Compound, Case, Functional, Remark, C 1s XPS chemical shift vs. C on the Si site (q = 0) [eV]
α-quartz SiO2, "carbon–sulfur defect pair (C_Si–S_O), charge 0, atom: C with 3 O at 1.38 to 1.40 Å and 1 S at 1.86 Å, part of the defect", HSE06 ΔSCF on r²SCAN geometries, such values missed their lab check, -1.48